At the DFT (r2SCAN) level, Sc2MgAu4Al2 (Amm2) (no spin) shows a rigidity modulus of 30 GPa and a modulus of elasticity in tension of 83 GPa.
At the r2SCAN+U level, monoclinic Cr3F4O2 (P21/c) shows a formation energy from the elements of -2.58 eV atom⁻¹.
At the DFT (r2SCAN) level, anti-Th3P4-type Bi3La4 shows a magnetic moment of 0.38 μB/atom.
At the r2SCAN+U level, orthorhombic FeNa2O3 (Fdd2) shows a magnetic moment of 0.00 μB/atom.
According to DFT (r2SCAN), trigonal EuLi4O4Yb (P-3m1) has a magnetic moment of 0.73 μB/atom.
According to DFT (r2SCAN), Cs2MgI3Br (Immm) has a calculated density of 4.08 g/cm^3, a decomposition energy (negative if stable) of 24 meV atom⁻¹ and a cohesive energy of 2.82 eV atom⁻¹.
At the DFT (r2SCAN) level, rhombohedral CrKSe2 (R-3m) shows a current spin polarization along the optimal direction of 0.0 %, a largest altermagnetic band splitting of 0.00 eV and an average altermagnetic spin splitting of 0.000 eV.
According to DFT (PBE), cubic Cl6Cs2PbV (Fm-3m) has a magnetic moment of 0.00 μB/atom.